First-principles data

crystal  space group  lab value  theory  shear modulus [GPa]  Young's modulus [GPa]  Poisson ratio  density [g/cm³]  hydrostatic bulk modulus [GPa]  universal anisotropy index
Cs2I6O18Zr  No. 148  -  r²SCAN  19.5  46.2  0.18  4.86  24.0  0.70
Ni2Rh2Ti3  No. 12  -  r²SCAN  56.8  155  0.37  8.11  191  1.6
CoNi5  No. 65  -  r²SCAN  103  267  0.30  9.24  218  1.3
Dy3GaNiS7  No. 173  -  r²SCAN  38.8  97.9  0.26  5.75  68.9  0.05
Sr2Sn3Ge  Pmm2  -  r²SCAN  14.7  38.9  0.32  5.30  35.2  2.5
Al3RhSi2Zr3  No. 189  -  r²SCAN  72.8  187  0.29  5.64  146  0.42
HfCuAu  P4/mmm  -  r²SCAN  39.2  109  0.39  14.6  159  12
CaIn4MnS8  No. 160  -  r²SCAN  15.8  43.9  0.39  4.08  66.6  2.8
BiCu3O6  No. 65  -  r²SCAN  61.0  163  0.33  7.36  158  0.71
Ba2Bi2SeSr2  No. 139  -  r2SCAN+rVV10  17.6  44.5  0.26  5.38  31.3  1.9
CoO8Sr4Ta  No. 65  -  r2SCAN+U  84.4  211  0.25  6.34  141  0.14
F6FeY  No. 148  -  r2SCAN+U  19.8  34.4  -0.13  3.39  5.1  6.9
FeHf2Ni9  No. 123  -  r²SCAN  98.9  255  0.29  10.8  202  0.41
CuGaMg14  No. 187  -  r²SCAN  24.8  62.6  0.26  2.35  43.8  0.06
TiTaW  P3m1  -  r²SCAN  75.7  202  0.33  13.6  201  0.15
V6CoAu  Pm-3  -  r²SCAN  95.6  243  0.27  8.71  176  0.36
AlNi5  No. 12  -  r²SCAN  94.1  245  0.30  8.19  204  1.3
InNb6Ru  No. 200  -  r²SCAN  80.2  211  0.31  9.04  190  0.59
La4Sb5Sr  No. 71  -  r2SCAN+rVV10  23.3  60.7  0.30  5.89  51.6  2.7
DyPdSn  No. 62  -  r²SCAN  41.0  109  0.32  9.80  101  0.30
Ag6AlSb  P4/mmm  -  r²SCAN  26.8  73.6  0.37  9.17  95.8  0.50
Fe2LuO4  No. 12  bulk modulus = 132 GPa (M1 monoclinic C2/m, powder, 298 K, B0' fixed at 4, synchrotron XRD)  r2SCAN+U  63.1  168  0.33  6.76  167  0.18
InAsO4·H2O  No. 2  InAsO4(H2O) (triclinic): density = 4.598 g/cm³ (calculated from X-ray cell)  r²SCAN  36.9  89.5  0.21  4.56  48.4  1.2
Au3Mg4Rh  No. 123  -  r²SCAN  42.7  112  0.31  9.80  100  1.2
HfMgZn4  No. 191  -  r²SCAN  54.1  133  0.23  7.77  80.6  0.96
MoPt9Al2  P4/mmm  -  r²SCAN  97.4  259  0.33  17.7  254  0.24
FeU2Se5  C2/c  -  r²SCAN  32.8  85.6  0.30  8.18  71.5  0.42
Ag4AsSb3Sr2  No. 115  -  r2SCAN+rVV10  18.4  50.3  0.37  7.02  64.1  0.08
B4Ca5Ni15  No. 194  -  r²SCAN  63.5  164  0.29  6.13  130  0.07
Br6TaTe2  No. 2  -  r2SCAN+rVV10  6.6  17.1  0.29  5.19  13.1  1.6
LiClO4·H2O  No. 15  -  r²SCAN  17.6  43.9  0.25  2.28  28.7  0.13
C8H4Cu3N7  No. 15  -  r2SCAN+rVV10  20.6  54.8  0.33  2.71  38.5  5.1